Simulation summary

Formula  Symmetry  System  Theory  Energy relative to the unstrained cell [meV/atom]  Uniaxial stress, positive in tension [GPa]
cubic Co₂NiAl  Fm3̄m, cubic  +1.6% uniaxial strain along [111], other dimensions held  MEAM (force field)  3.350  5.770
monoclinic LaLuCu₂O₅  Cm, monoclinic  +3.6% uniaxial strain along [010]  MACE-MPA-0 (machine-learned potential)  8.253  5.513